1. InGeBiS [P3m1]: rev-vdW-DF2 calculated lowest direct band-gap energy E_dir 0.418 eV